{"compound": "short-circuited W(110)/Hf₀.₅Zr₀.₅O₂(001)/W(110) capacitor with a polar Pca2_1 film", "system": "8 cation planes thick, ordered alloy, bcc W strained to fit the film, abrupt single-domain model, polarization counted from cubic fluorite, with V in place of all the outermost cations and 1/2 O added for each outermost cation at its top interface", "method": "r2SCAN+rVV10", "remark": "not checked against measurements", "top-electrode voltage at which both polarization states are equally stable (to first order) [V]": 0.66}